According to DD-PBE0 on HSE06 geometries, a Zn-on-In antisite in monoclinic ZnGaInO<sub>4</sub> [P2/m] (Ga and Zn ordered in rows, charge +1, spin 1, on the In site with 6 O at a mean 2.19 Å, about Cs symmetry, nucleus: Zn with 6 O at 2.05 to 2.24 Å, part of the defect, 2.09 Å from the atom with the most spin) (remark: the isotropic part lacks core polarization) has an isotropic ⁶⁷Zn hyperfine coupling a of -49.0 MHz and an axial ⁶⁷Zn hyperfine coupling b (A∥ = a + 2b) of -3.53 MHz.
At the HSE06 ΔSCF on r²SCAN+rVV10 geometries level, a C atom (in C9H17N2Zr; bonded to H, 2 C and Zr; one of 5 alike) of the adsorbed product of the step N-H* + ZrCp(NMe2)3 → N-Zr(C5H5)(NMe2)2* + HNMe2 on β-Si3N4(0001) with 6.0 NH2 and 6.0 NH per nm² (coverage 0.67 per nm²) (remark: its lab check passed, but had no case like this; the product may have lower forms) shows a core-level C 1s binding energy (from the vacuum level of the adsorbate-free surface, calibrated to one measured line) of 289.05 eV.
At the r²SCAN-D4//ωB97X-D3(BJ) level, the gas-phase ion-pair formation e⁻ + TeHPh → TePh⁺ + H⁻ + e⁻ (remark: not checked against measurements) shows a thermochemical threshold energy at 0 K of 9.69 eV.
At the DFT-r2SCAN level, GaN [P63mc] (wurtzite structure, in biaxial tension in (11-20), equal strains in the plane, free along its normal) (remark: past the first instability in r2SCAN) shows a volume change (at 14% biaxial strain) of 24.8 %, a volume change (at 16% biaxial strain) of 29.3 % and a volume change (at 18% biaxial strain) of 33.9 %.
According to rev-vdW-DF2, CH<sub>3</sub>CH<sub>2</sub>I/Cu(111) (remark: this method missed its lab check on binding energies) has a harmonic free energy of adsorption at 10 Pa (200 °C) of 0.53 eV, a harmonic free energy of adsorption at 10 Pa (300 °C) of 0.76 eV and a harmonic free energy of adsorption at 10 Pa (400 °C) of 1.00 eV.
At the ωB97M-V//ωB97X-D3(BJ) level, the gas-phase DEA pathway from CF<sub>3</sub>SO<sub>3</sub>H to the fragment anion CF<sub>3</sub>⁻ and its neutral counterpart SO<sub>2</sub>(OH) (parent molecule: trifluoromethanesulfonic acid) (remark: not checked against measurements) shows a thermochemical threshold energy at 0 K of 1.10 eV.
At the transition-state theory on ωB97M-V//r²SCAN+rVV10 level, the reaction O-H* + HfCp(NMe2)3 → O-Hf(C5H5)(NMe2)2* + HNMe2 (HfCp(NMe2)3 = (cyclopentadienyl)tris(dimethylamido)hafnium) at a full inhibitor layer of trimethoxy(propyl)silane (bound by Si(nPr)(OMe)3 + H* → SiC5H13O2* + CH4O; 2.8 per nm²), less one molecule per cell, on amorphous SiO<sub>2</sub> with 4.1 OH/nm² (lateral cell area 1.45 nm², under 10 Pa of gas) (remark: not checked against measurements; from a constrained structure, not a true saddle; one patch of a glass that a learned potential made; the slab has a lower form; the top may be a constrained point on the way into the layer; with estimated vibrations) shows a log10 of the net rate per site in s⁻¹, ignoring competing reactions (150 °C) of -5.5, a log10 of the net rate per site in s⁻¹, ignoring competing reactions (250 °C) of -5.4 and a log10 of the net rate per site in s⁻¹, ignoring competing reactions (350 °C) of -5.3.
At the scalar-relativistic r²SCAN level, an isolated pair of neutral Mo and Sb atoms (lowest electronic state found, positive if the Sb end is positive) shows a dipole moment (2.4 Å apart) of -3.17 D.